PBE+D4 run on Ba2BeN2 [I4/mmm, #139] finished: computed Eg (direct) = 0.849 eV
r2SCAN run on AuAlGa [F-43m, #216], 1 + 1 superlattice finished: DOS near EF (about ±0.4 eV) = 0.276 states/eV per atom, modulus of rigidity (Hill average) = 30.73 GPa, isotropic Young's modulus in the Voigt–Reuss–Hill (VRH) scheme = 84.29 GPa, Γ-point frequency of the computational cell's topmost phonon branch = 230.5 cm-1, direction-averaged Drude plasma frequency = 8.040 eV, product of resistivity and electron mean free path, averaged over directions = 10.03 10⁻¹⁶ Ω m²
PBE run on SrCl2 [Pnnm] finished: modulus of rigidity (Hill average) = 7.90 GPa, isotropic Young's modulus in the Voigt–Reuss–Hill (VRH) scheme = 19.55 GPa, νH = 0.237, polycrystalline P-wave velocity = 2.990 km s⁻¹, transverse sound velocity vt of the polycrystalline aggregate = 1.756 km s⁻¹ [measured: SrCl2 (fluorite, Fm-3m): shear modulus = 14.41 GPa (298 K, Hill average of single-crystal constants, Brillouin scattering elastic constants), Poisson's ratio = 0.328 (300 K, Hill average from single-crystal constants, resonance), longitudinal speed of sound = 4.152 km/s (single crystal, 300 K, isotropic Hill average from single-crystal elastic constants, ultrasonic pulse), transverse speed of sound = 2.173 km/s (298 K, isotropic Hill average from single-crystal constants, Brillouin scattering elastic constants)]
AM05 run on cubic Li2S, -2.4% biaxial strain in the (111) plane finished: conduction-band effective mass = 0.39 m_0